First-principles data

At the r²SCAN+rVV10 level, Tl6ICl5 (space group C2/m) shows a principal EFG component Vzz at the I site of 3.72 ×10²¹ V/m², an I-site field-gradient asymmetry parameter of 0.65, a size of the I NMR quadrupolar coupling CQ of 62.0 MHz and a position of the highest-frequency peak in the iodine NQR spectrum of 17.4 MHz.
According to r²SCAN+rVV10, lanthanum antimonide (La5Sb3) (space group P63/mcm, no. 193) has a principal EFG component Vzz at the Sb site of 5.36 ×10²¹ V/m², a Sb-site field-gradient asymmetry parameter of 0.73, a size of the Sb NMR quadrupolar coupling CQ of 70.4 MHz and a position of the highest-frequency peak in the antimony NQR spectrum of 19.5 MHz.
According to r2SCAN, Ti4Al2CO (space group P-3m1, no. 164) has a principal EFG component Vzz at the O site of -0.92 ×10²¹ V/m², an O-site field-gradient asymmetry parameter of 0.00, a size of the O NMR quadrupolar coupling CQ of 0.570 MHz and a position of the highest-frequency peak in the oxygen NQR spectrum of 0.171 MHz.
At the r2SCAN level, TlAlP2O7 (space group P21/c) shows a principal EFG component Vzz at the Tl site of -7.70 ×10²¹ V/m², a Tl-site field-gradient asymmetry parameter of 0.83, a principal EFG component Vzz at the Al site of 0.32 ×10²¹ V/m², an Al-site field-gradient asymmetry parameter of 0.82, a size of the Al NMR quadrupolar coupling CQ of 1.13 MHz and a position of the highest-frequency peak in the aluminum NQR spectrum of 0.308 MHz.